Simulation summary

At the PBEsol level, K2CdSiTe4 (I-42m, no. 121) (under +1.2% shear between [110] and [001]) (remark: doubtful) shows a total (electronic + ionic) dielectric constant of 10.8. According to r2SCAN, In3Al2As5 (R3m, no. 160) (at a pressure of 4 GPa) has a softest optical mode frequency at q = 0 (negative if unstable) of 32.99 cm^-1.